Simulation summary

Within r2SCAN, MoW₂Nb₂Ta in Amm2 is found to have an electrical resistivity at 300 K of 7.3 μΩ cm.
Within r2SCAN, MnP-type NiSi in Pnma ([010] axis strained uniaxially by +0.75%) is found to have an electrical resistivity at 300 K of 8.9 μΩ cm. When unstrained NiSi (Pnma) is measured, the resistivity is 14 μΩ cm.
Within PBEsol, CoNiGe₂Si₂ in R3m is found to have an electrical resistivity at 300 K of 9.8 μΩ cm.
GaNi₆As in P4/mmm was studied in r2SCAN (remark: doubtful), where its electrical resistivity at 300 K equals 46.0 μΩ cm.
Within r2SCAN, Rh₂RuLaB in P4/mmm (in the ScRuRh₂B lattice) is found to have an electrical resistivity at 300 K of 13.4 μΩ cm.
Within r2SCAN, Au₂RuZr in P4/mmm is found to have an electrical resistivity at 300 K of 18.4 μΩ cm.
Ti₄C₂GeCd in P6̄m2 was studied in r2SCAN, where its electrical resistivity at 300 K equals 19.7 μΩ cm.
Within PBEsol, VIr in Cmcm (remark: doubtful) is found to have an electrical resistivity at 300 K of 73.5 μΩ cm.
Within r2SCAN, VTa₂CN₂ in Ama2 is found to have an electrical resistivity at 300 K of 35.4 μΩ cm.
ZnCdHf in P4/nmm was studied in r2SCAN, where its electrical resistivity at 300 K equals 33.9 μΩ cm.
HfV2Ga4 in I4/mmm was studied in PBEsol (remark: doubtful), where its electrical resistivity at 300 K equals 40.5 μΩ cm.
Mo₄RuNb₂ in R3m was studied in PBEsol, where its electrical resistivity at 300 K equals 29.8 μΩ cm.
Within PBEsol, LaPtNiAl in R3m is found to have an electrical resistivity at 300 K of 17.6 μΩ cm.
FeSi-type ReSi was studied in PBEsol, where its electrical resistivity at 300 K equals 63.2 μΩ cm.
Mo₃N in P6₃22 was studied in r2SCAN, where its electrical resistivity at 300 K equals 66.5 μΩ cm.
Within PBEsol, Al₂Zn₂Sr in I4/mmm (in the LaZn₂Al₂ lattice) is found to have an electrical resistivity at 300 K of 8.8 μΩ cm.